gaseous NbOF3⁻, doublet, anion of: trifluorooxoniobium by ωB97X-D3(BJ) → distance between Nb and O 1.730 Å, min. Nb-F distance (centre to ligand) 1.948 Å, max. central atom-ligand distance d(Nb-F) 1.975 Å, smallest ∠(F–Nb–F) 93 °, max. bond angle F-Nb-F 133 °, smallest F–Nb–O valence angle 105 °
gaseous Nb(O)Me2, name: dimethyloxoniobium by ωB97X-D3(BJ) → distance between Nb and O 1.684 Å, distance between the central Nb atom and a coordinating C atom 2.153 Å, θ_C-Nb-C 116 °, angle subtended at Nb by C and O 110 °
gaseous Nb(O)Me3 by PBE0-D3(BJ) (remark: a structure keeps a stray imaginary mode) → d_Nb-O (central atom-ligand bond) 1.683 Å, d_Nb-C (central atom-ligand bond) 2.152 Å, q_IAO of the central Nb 1.52 e, QTAIM atomic charge q(Nb) at the central atom 2.31 e
first transition state in the aqueous cleavage of the Nb-O bond of NbO(OH)2-ONbO(OH)2 (a cluster model of Nb2O5) by H2O2 (keeping its O-O bond), 3 further explicit waters, etchant at 1 mol/L, a path on which the metal first binds the new group; at this point: Nb-O forms by B3LYP-D4/C-PCM → distance between the central Nb and the leaving O 2.127 Å, magnitude of the imaginary vibrational frequency 52 1/cm, bond-forming Nb–O distance 3.156 Å, angle θ between the incipient bond and the bond to the leaving group (LG) 64 °